PBE0-D3(BJ)/SMD//B3LYP-D4 gives the aqueous cleavage of the Si-N bond of Si(NH2)3-NH2 (a cluster model of silicon nitride) by acid hydrolysis with H3O⁺ (3 further explicit waters, etchant at 1 mol/L, an alternative to the lowest path found, associative path) (remark: this method missed its lab check; ωB97M-V's Si-N barriers are far below those from measured etch rates) a Δ‡G at 25 °C (greatest increase from the reactants or any preceding local minimum) of 39.9 kJ/mol.
LC-ωPBE-D3(BJ)/SMD//B3LYP-D4 predicts that Si-N bond scission by aqueous HF in Si(NH2)2F-NHSiH3 (a model cluster for Si3N4) (4 further explicit waters, etchant at 1 mol/L, associative path) (remark: this method missed its lab check; probably overstates the barrier, as another protonated group would leave first; ωB97M-V's Si-N barriers are far below those from measured etch rates) has a Δ‡G at 25 °C (greatest increase from the reactants or any preceding local minimum) of 57.0 kJ/mol and a log10(k_Eyring/s⁻¹) per bond at 25 °C with 1 mol/L etchant of 2.8.
PBE0-D3(BJ)/SMD//B3LYP-D4 predicts that the aqueous cleavage of the Si-N bond of Si(NHSiH3)2F-NHSiH3 (a cluster model of silicon nitride) by HCl (3 further explicit waters, etchant at 1 mol/L, its parts already together, associative path) (remark: this method missed its lab check; ωB97M-V's Si-N barriers are far below those from measured etch rates) has a ΔG‡ at 25 °C (maximum rise in G from the reactants or any prior on- or off-path minimum) of 84.2 kJ/mol and a log10 k (Eyring, per bond, k in s⁻¹, 25 °C, 1 M preassociated etchant) of -2.0.
ωB97M-V/C-PCM//B3LYP-D4 gives the aqueous cleavage of the Sn-O bond of Sn(OH)3-OSn(OH)3 (a cluster model of SnO2) by Cl⁻ (3 further explicit waters, etchant at 1 mol/L, a path on which the metal first binds the new group) (remark: this method missed its lab check; the metal has fewer neighbors than in many solids, so may react far more easily than its film; the metal may hold too few waters; ωB97M-V's barriers on metals are below measured ones; forms with a further bridge, which can be much lower, were left out) a Δ‡G at 25 °C (greatest increase from the reactants or any preceding local minimum) of 41.5 kJ/mol and a log10(k_Eyring/s⁻¹) per bond at 25 °C with 1 mol/L etchant of 5.5.
ωB97M-V/SMD//B3LYP-D4 gives aqueous Ge-H bond oxidation with AcOOH as the oxidant in the Ge(SiH3)2F-H cluster used to model SiGe (3 further explicit waters, etchant at 1 mol/L, multistep oxidation) (remark: this method missed its lab check; B3LYP-D4 and ωB97M-V disagree, so the saddle may be misplaced; probably too high, as this functional overestimates saddles with a long O-O bond; ωB97M-V's barriers for Ge and SiGe are far above those from measured etch rates) a Δ‡G at 25 °C (greatest increase from the reactants or any preceding local minimum) of 125.6 kJ/mol, a log10(k_Eyring/s⁻¹) per bond at 25 °C with 1 mol/L etchant of -9.2 and a log_10 of the per-bond second-order Eyring rate constant (M⁻¹ s⁻¹) at 25 °C in the dilute limit of -9.2.
ωB97M-V/C-PCM//B3LYP-D4 gives Si-O scission by HO2⁻(aq) (no O-O scission in the anion, SiO2 modeled as the cluster Si(OH)F2-OSiH3) (3 further explicit waters, etchant at 1 mol/L, associative path) (remark: this method missed its lab check) a ΔG‡ at 25 °C (maximum rise in G from the reactants or any prior on- or off-path minimum) of 80.7 kJ/mol and a log10(k_Eyring/s⁻¹) per bond at 25 °C with 1 mol/L etchant of -1.4.
LC-ωPBE-D3(BJ)/SMD//B3LYP-D4 predicts that the attack of aqueous HF2⁻ on SiGe beneath its native oxide (modeled by the Si(OSiH3)(GeH3)2-GeH3 cluster) with rupture of the Si–Ge bond (3 further explicit waters, etchant at 1 mol/L, associative path) (remark: this method missed its lab check; rough, as its top isn't a saddle; ωB97M-V's barriers for Ge and SiGe are far above those from measured etch rates) has a Δ‡G at 25 °C (greatest increase from the reactants or any preceding local minimum) of 85.6 kJ/mol and a log10(k_Eyring/s⁻¹) per bond at 25 °C with 1 mol/L etchant of -2.2.
PBE0-D3(BJ)/SMD//B3LYP-D4 predicts that the aqueous cleavage of the Si-Si bond of Si(SiH3)2(OH)-SiH3 (a cluster model of silicon) by F⁻ (3 further explicit waters, etchant at 1 mol/L, associative path) (remark: this method missed its lab check) has a Δ‡G at 25 °C (greatest increase from the reactants or any preceding local minimum) of 77.1 kJ/mol and a log10(k_Eyring/s⁻¹) per bond at 25 °C with 1 mol/L etchant of -0.7.
DLPNO-CCSD(T)/CBS//B3LYP-D4 plus ωB97M-V/SMD solvation gives Si-N bond scission by aqueous HCl in SiF3-N(SiH3)2 (a model cluster for Si3N4) (3 further explicit waters, etchant at 1 mol/L, its parts already together, associative path) (remark: this method missed its lab check; ωB97M-V's Si-N barriers are far below those from measured etch rates) a Δ‡G at 25 °C (greatest increase from the reactants or any preceding local minimum) of 62.3 kJ/mol and a log10 k (Eyring, per bond, k in s⁻¹, 25 °C, 1 M preassociated etchant) of 1.9.
ωB97M-V/C-PCM//B3LYP-D4 gives HF attack on Si(OH)3-OH in water with cleavage of the Si-O bond (1 further explicit water, etchant at 1 mol/L, an alternative to the lowest path found, associative path) (remark: this method missed its lab check) a Δ‡G at 25 °C (greatest increase from the reactants or any preceding local minimum) of 88.3 kJ/mol.
LC-ωPBE-D3(BJ)/SMD//B3LYP-D4 gives Si–Si bond scission by H2F3⁻ in water for the silicon model cluster SiH2(SiH3)–SiH3 (3 further explicit waters, etchant at 1 mol/L, associative path) (remark: this method missed its lab check) a Δ‡G at 25 °C (greatest increase from the reactants or any preceding local minimum) of 115.8 kJ/mol and a log10(k_Eyring/s⁻¹) per bond at 25 °C with 1 mol/L etchant of -7.5.
ωB97M-V/C-PCM//B3LYP-D4 gives the aqueous-phase scission of the Si-O linkage by H2F3⁻ in the Si(CH3)3-OSiH3 cluster representing an organosilicate low-κ dielectric (3 further explicit waters, etchant at 1 mol/L, direct path with no adduct) (remark: this method missed its lab check) a Δ‡G at 25 °C (greatest increase from the reactants or any preceding local minimum) of 93.4 kJ/mol and a log10(k_Eyring/s⁻¹) per bond at 25 °C with 1 mol/L etchant of -3.6.
ωB97M-V/C-PCM//B3LYP-D4 gives cleavage by OH⁻ in water of the Si–N bond of a corner Si(NH2)-NH unit in the silicon nitride cage cluster Si4(NH)6 with its remaining corners capped by H (3 further explicit waters, etchant at 1 mol/L, associative path) (remark: this method missed its lab check; ωB97M-V's Si-N barriers are far below those from measured etch rates) a Δ‡G at 25 °C (greatest increase from the reactants or any preceding local minimum) of 53.7 kJ/mol and a log10(k_Eyring/s⁻¹) per bond at 25 °C with 1 mol/L etchant of 3.4.
r2SCAN-D4/SMD//B3LYP-D4 predicts that the breaking of the In-O bond in a cluster model of In2O3, In(OH)2(H2O)-OIn(OH)2(H2O), on reaction with F⁻ in the aqueous phase (3 further explicit waters, etchant at 1 mol/L, a path on which the metal first binds the new group) (remark: this method missed its lab check; the metal has fewer neighbors than in many solids, so may react far more easily than its film; the metal may hold too few waters; ωB97M-V's barriers on metals are below measured ones; forms with a further bridge, which can be much lower, were left out) has a Δ‡G at 25 °C (greatest increase from the reactants or any preceding local minimum) of 28.3 kJ/mol and a log10(k_Eyring/s⁻¹) per bond at 25 °C with 1 mol/L etchant of 7.8.
DLPNO-CCSD(T)/CBS//B3LYP-D4 plus ωB97M-V/SMD solvation predicts that the aqueous-phase scission of the Si-C linkage by HF2⁻ in the Si(OH)3-CH3 cluster representing an organosilicate low-κ dielectric (3 further explicit waters, etchant at 1 mol/L, associative path) (remark: this method missed its lab check; B3LYP-D4 and ωB97M-V disagree, so the saddle may be misplaced) has a Δ‡G at 25 °C (greatest increase from the reactants or any preceding local minimum) of 155.6 kJ/mol and a log10(k_Eyring/s⁻¹) per bond at 25 °C with 1 mol/L etchant of -14.5.
ωB97M-V/SMD//B3LYP-D4 predicts that the aqueous hydrolysis of the germanium model compound GeH2(GeH3)-GeH3 at the Ge-Ge bond (3 further explicit waters, in pure water, an alternative to the lowest path found, direct path with no adduct) (remark: this method missed its lab check; the vibrations don't confirm a saddle; ωB97M-V's barriers for Ge and SiGe are far above those from measured etch rates) has a Δ‡G at 25 °C (greatest increase from the reactants or any preceding local minimum) of 176.1 kJ/mol.
r2SCAN-D4/SMD//B3LYP-D4 predicts that HCl-mediated Al–O bond scission in the Al2O3 model cluster Al(OH)2(H2O)-OAl(OH)2(H2O) in water (3 further explicit waters, etchant at 1 mol/L, its parts already together, a path on which the metal first binds the new group) (remark: this method missed its lab check; the metal has fewer neighbors than in many solids, so may react far more easily than its film; the metal may hold too few waters; ωB97M-V's barriers on metals are below measured ones; forms with a further bridge, which can be much lower, were left out) has a Δ‡G at 25 °C (greatest increase from the reactants or any preceding local minimum) of 58.2 kJ/mol and a log10 k (Eyring, per bond, k in s⁻¹, 25 °C, 1 M preassociated etchant) of 2.6.
r2SCAN-D4/SMD//B3LYP-D4 gives acid hydrolysis of the Si–O bond in the low-k organosilicate cluster model Si(OSiH3)(CH3)2-OSiH3 by aqueous H3O⁺ (3 further explicit waters, etchant at 1 mol/L, associative path) (remark: this method missed its lab check; probably too high, as the hydronium must stay beside the bond) a Δ‡G at 25 °C (greatest increase from the reactants or any preceding local minimum) of 90.4 kJ/mol and a log10(k_Eyring/s⁻¹) per bond at 25 °C with 1 mol/L etchant of -3.0.
PBE0-D3(BJ)/SMD//B3LYP-D4 gives the aqueous cleavage of the Si-Br bond of SiH3-Br by water (3 further explicit waters, in pure water, associative path) (remark: this method missed its lab check; rough, as its top isn't a saddle) a Δ‡G at 25 °C (greatest increase from the reactants or any preceding local minimum) of 19.8 kJ/mol and a log10 of the Eyring rate constant per bond (s⁻¹) in pure water at 25 °C of 9.3.
PBE0-D3(BJ)/SMD//B3LYP-D4 gives the aqueous cleavage of the Si-C bond of Si(OH)3-C≡CH (a cluster model of a low-k film, as made or after a plasma) by acid hydrolysis with H3O⁺ (3 further explicit waters, etchant at 1 mol/L, an alternative to the lowest path found, associative path) (remark: this method missed its lab check; probably too high, as the hydronium must stay beside the bond) a Δ‡G at 25 °C (greatest increase from the reactants or any preceding local minimum) of 145.0 kJ/mol.
LC-ωPBE-D3(BJ)/SMD//B3LYP-D4 predicts that Si–N bond cleavage by aqueous OH⁻ in the silicon nitride cluster model Si(NH2)3-N(SiH3)2 (3 further explicit waters, etchant at 1 mol/L, associative path) (remark: this method missed its lab check; ωB97M-V's Si-N barriers are far below those from measured etch rates) has a Δ‡G at 25 °C (greatest increase from the reactants or any preceding local minimum) of 67.1 kJ/mol and a log10(k_Eyring/s⁻¹) per bond at 25 °C with 1 mol/L etchant of 1.0.
LC-ωPBE-D3(BJ)/SMD//B3LYP-D4 predicts that the aqueous cleavage of the Si-Si bond of Si(OSiH3)(SiH3)2-SiH3 (a cluster model of silicon under its native oxide) by OH⁻ (3 further explicit waters, etchant at 1 mol/L, associative path) (remark: this method missed its lab check; rough, as its top isn't a saddle) has a Δ‡G at 25 °C (greatest increase from the reactants or any preceding local minimum) of 52.8 kJ/mol and a log10(k_Eyring/s⁻¹) per bond at 25 °C with 1 mol/L etchant of 3.5.
LC-ωPBE-D3(BJ)/SMD//B3LYP-D4 gives H3PO4 attack on GeH3-OH in water with cleavage of the Ge-O bond (3 further explicit waters, etchant at 1 mol/L, an alternative to the lowest path found, associative path) (remark: this method missed its lab check; rough, as a constrained structure stands in for a saddle; a structure keeps a stray imaginary mode) a Δ‡G at 25 °C (greatest increase from the reactants or any preceding local minimum) of 52.8 kJ/mol.
ωB97M-V/SMD//B3LYP-D4 predicts that the aqueous oxidation of the Ge-Si bond of GeH3-SiH3 (a cluster model of SiGe) by H2O2 (3 further explicit waters, etchant at 1 mol/L, multistep oxidation) (remark: this method missed its lab check; ωB97M-V's barriers for Ge and SiGe are far above those from measured etch rates) has a Δ‡G at 25 °C (greatest increase from the reactants or any preceding local minimum) of 137.8 kJ/mol, a log10(k_Eyring/s⁻¹) per bond at 25 °C with 1 mol/L etchant of -11.3 and a log_10 of the per-bond second-order Eyring rate constant (M⁻¹ s⁻¹) at 25 °C in the dilute limit of -11.3.